According to LDA, the (111) surface of NbRh3 (Pm-3m) (8.9 Å film) has an average DOS within approximately ±0.2 eV of the Fermi level of 1.079 states/eV per atom.
At the r2SCAN level, the (11-20) surface of YCu2As2 (P-3m1) (8.1 Å film) shows an average DOS within approximately ±0.2 eV of the Fermi level of 0.466 states/eV per atom.
At the HSE12s level, the (110) face of SnY5S4 (I4/m) (d_slab = 12.5 Å) shows an average DOS within approximately ±0.2 eV of the Fermi level of 0.380 states/eV per atom.
At the HSE12s level, Pd2Ba3Ge4 (C2/m) shows an average DOS within approximately ±0.2 eV of the Fermi level of 0.446 states/eV per atom.